First-principles data

C diffusing outward at the Si/Ti-terminated (131) surface of TiSi2 in the C54 structure, lattice constants a < b < c, 1.4 C per nm², outward diffusion, most stable site up to 2.15 Å deep to most stable site on the surface | rev-vdW-DF2 (remark: not checked against measurements; a host atom moved far off its site; a lower minimum on the inner side makes the barrier from there higher; the highest saddle may be that of a move along the surface; rough, as the saddle is mainly a motion of other atoms; the saddle leads to a state with a displaced host atom) | zero-point energy correction to the barrier -0.01 eV | rate prefactor ν at 300 °C 5.2e+12 s⁻¹
oxygen vacancy with an added hydrogen atom near the interface of amorphous Al2O3 deposited on monolayer MoS2, at a depth of 1.5 Å in amorphous Al2O3 from interface 1 | HSE06+D3(BJ) (remark: one site in one model; shallow levels aren't counted; the passivant doesn't stay bonded at the defect; includes a wider rearrangement of the stack; its depth differs with its charge) | equilibrium charge state at EF = E_VBM of monolayer MoS2 3 e | stable charge state with the Fermi level at the conduction band minimum of monolayer MoS2 1 e
(2×1)-reconstructed Ge(100) surface with each dimer atom capped by a single Br, etch step (*Ge)2(*GeBr)GeBr + H(g) → (*Ge)(*GeBr)GeHBr + *Ge• (H• breaking the Ge-Ge back bond), supercell cross-section 1.28 nm² | rev-vdW-DF2//r2SCAN+rVV10 (remark: not checked against measurements) | reactant adsorption energy (negative if bound) -0.09 eV | E_rxn (product minus isolated reactants) -1.10 eV
monoclinic hafnium oxide [#14], defect pair of a Si-for-Hf substitution and a Sn-for-Hf substitution (Si_Hf–Sn_Hf), charge -1, spin 1/2, about C1 symmetry, nucleus: O with 3 Hf at 2.14 to 2.27 Å and 1 Sn at 2.33 Å, 2.33 Å from the atom with the most spin | DD-PBE0 on HSE06 geometries (remark: this charge is never the stable one) | ¹⁷O hyperfine coupling (Axx + Ayy + Azz)/3 -71.2 MHz | anisotropic part b of the ¹⁷O hyperfine interaction (A∥ = a_iso + 2b) -14.0 MHz | nuclear quadrupole coupling constant of ¹⁷O 1.12 MHz | atomic spin population (Voronoi partitioning) 0.102 electrons
interstitial O near the a-HfO2/a-SiO2 interface, d = 3.4 Å from interface 2 into a-HfO2, bonding: 2 O (q = +2), 4 Hf (q = -2) | HISS (remark: one site in one model; its depth differs with its charge; the same calculation in HSE06 missed its lab check) | Hubbard U of the defect level, U_eff, with q = 0 as the middle charge state 2.75 eV
rhombohedral LaAlO3 [R-3c], Mg on Al's site next to interstitial H, in its lowest form at each charge | HSE06 (remark: rough, as the host's stress is far from linear; the supercell may bias an open shell's anisotropy; not checked against measurements) | ε(+1/0) − E_VBM at ΔV/V = -1.5% (hydrostatic) 0.187 eV | ε(+1/0) − E_VBM at ΔV/V = +1.5% (hydrostatic) 0.227 eV | (+1/0) charge transition level above the VBM at +2% biaxial strain in the (001) plane 0.237 eV | (+1/0) charge transition level above the VBM at -1% strain under uniaxial stress along [100], most favorable defect orientation 0.092 eV | (+1/0) charge transition level above the VBM at +1% strain under uniaxial stress along [100], most favorable defect orientation 0.175 eV
CH3O* on O-precovered Mo(110), 6.2 O nm⁻², cell cross-section 1.12 nm^2 | rev-vdW-DF2 | net adsorbate charge (Bader partitioning of the electron density) -0.53 e | work function shift upon adsorption -0.51 eV | highest adsorbate normal-mode frequency (harmonic approximation) 3045 1/cm
monoclinic HfO2(001) between Ti3AlC(001) electrodes, O atom (bonded to 3 Hf at 2.00 to 2.14 Å; 2.7 Å from the defect's centre; 4.3 Å into the monoclinic HfO2(001) from the electrode's outer plane) at Mg on Hf's site (2.9 Å into the monoclinic HfO2(001) from the electrode's outer plane) in a stack | PBEsol ΔSCF on r2SCAN geometries (remark: atoms' shifts narrowly missed their lab check; one small model of the interface; the stack's own moments are left out; the oxide's binding energies are probably too high) | O 1s BE (vs. EF, calibrated to one measured line) 531.38 eV
reaction Sc(acac)3(g) + 1/3 Si3H8(g) → ScSi(s) + 9/4 CH3C(O)CHCCH2(g) + 15/4 CO(g) + 61/12 H2(g), acac: acetylacetonate | rev-vdW-DF2 (remark: this method missed its lab check, putting depositions too far uphill) | reaction energy (electronic) 14.62 eV | Gibbs free energy of reaction at 200 °C and 1 bar partial pressure of each gas 6.44 eV | Gibbs free energy of reaction at 300 °C and 1 bar partial pressure of each gas 5.01 eV | Gibbs free energy of reaction at 400 °C and 1 bar partial pressure of each gas 3.57 eV
aqueous conversion of [Mn(C2H8N2)2(H2O)2]²⁺ (octahedral, sextet, ligand bound by 4 amine N) to [Mn(C2H8N2)2(H2O)]²⁺ (trigonal bipyramidal, sextet, ligand bound by 4 amine N), balanced by liquid water; ligand, in any protonation state: ethylenediamine | r2SCAN-D4/SMD//B3LYP-D4 with no outer waters (remark: not checked against measurements) | standard Gibbs energy change (ΔG°, 25 °C) 8.7 kJ/mol
etch reaction of GeH(OH)2-GeH3 with N(CH3)4⁺/OH⁻ (germanium cluster model, Ge-Ge bond breaking, aqueous), microsolvated by 3 additional H2O, c(preassociated etchant) = 1 mol/L, associative path | B3LYP-D4/C-PCM (remark: this method missed its lab check; ωB97M-V's barriers for Ge and SiGe are far above those from measured etch rates) | ΔG at 25 °C from the lower to the upper of the two points defining the ωB97M-V barrier 72.6 kJ/mol
fully NH-covered TiN(111), with NH on the N sites that continue the bulk lattice, Hf atom (bonded to 4 F, and to 3 N of the surface) of intact adsorbed HfF4, surface concentration Γ = 1.08 nm⁻² | r2SCAN on r2SCAN+rVV10 geometries (remark: an idealized termination) | atoms-in-molecules (AIM) charge on Hf in the ground state 2.68 e | final-state partial charge on Hf from Bader analysis, including the charge of the core hole 2.79 e | adsorbate Bader electron gain in the core-hole state (overstates charge transfer) 0.62